Simulation summary

PET-MAD-S 1.6 (machine-learned potential) predicts that Be$_{3}$Se$_{4}$Sn$_{3}$Te$_{2}$ (P3m1) (remark: without LO-TO splitting) has a highest zone-center phonon frequency of 496 cm-1.
PBEsol gives CdLa$_{3}$Y$_{2}$ (P4/mmm) (remark: without LO-TO splitting) a highest zone-center phonon frequency of 119 cm-1.
r2SCAN gives CaNiO$_{2}$ (Cmcm) (remark: doubtful; without LO-TO splitting) a highest zone-center phonon frequency of 712 cm-1.
r²SCAN+D3(BJ) gives CN$_{2}$OS$_{2}$ (P2$_{1}$2$_{1}$2$_{1}$) (at 2 GPa) (remark: without LO-TO splitting) a highest zone-center phonon frequency of 2224 cm-1.
r2SCAN gives Ag$_{2}$Br$_{4}$Pb (C2/m) (-0.75% isotropic strain within the (010) plane) (remark: doubtful: it relaxed to a cell whose proportions differ from the given one's by over 8%; without LO-TO splitting) a highest zone-center phonon frequency of 153 cm-1.
PBEsol gives Na$_{4}$P$_{2}$Ra (R-3m) (ε_[1-100] = -3%, uniaxial) (remark: without LO-TO splitting) a highest zone-center phonon frequency of 256 cm-1.
r2SCAN predicts that SSe$_{3}$Zn$_{4}$ (I-42m) (ε_[001] = +2%, uniaxial) (remark: without LO-TO splitting) has a highest zone-center phonon frequency of 293 cm-1.
PET-OMat-S (machine-learned potential) gives NiSn (P6$_{3}$/mmc) (remark: without LO-TO splitting) a highest zone-center phonon frequency of 251 cm-1.
PET-OMat-S+D3(BJ) (machine-learned potential) gives Sn2PtS4Se2 (C2/m) (+1% biaxial strain in the (100) plane, other dimensions held) (remark: without LO-TO splitting) a highest zone-center phonon frequency of 321 cm-1.
PBEsol gives Nb2Ni (I4/mcm) (remark: without LO-TO splitting) a highest zone-center phonon frequency of 318 cm-1.
SevenNet-l3i5 (machine-learned potential) gives NaNb$_{3}$O$_{10}$Sr$_{2}$ (P4/mmm) (remark: without LO-TO splitting) a highest zone-center phonon frequency of 905 cm-1.
PBEsol+SOC gives SrAl2S4 (I422) (remark: without LO-TO splitting) a highest zone-center phonon frequency of 506 cm-1.
PBEsol predicts that CuAl2-type NiTa$_{2}$ (-1% isotropic strain within the (100) plane) (remark: without LO-TO splitting) has a highest zone-center phonon frequency of 359 cm-1.
PET-MAD-S 1.6 (machine-learned potential) gives BrCd$_{4}$IN$_{2}$ (R-3m) (remark: without LO-TO splitting) a highest zone-center phonon frequency of 373 cm-1.
r2SCAN gives C$_{4}$Ti$_{2}$V$_{3}$ (C2/m) (at 4 GPa) (remark: without LO-TO splitting) a highest zone-center phonon frequency of 760 cm-1.
r2SCAN predicts that LiNaS$_{4}$Ta$_{2}$ (P-3m1) (under biaxial strain of -1.5% in the (0001) plane, other dimensions fixed) (remark: without LO-TO splitting) has a highest zone-center phonon frequency of 445 cm-1.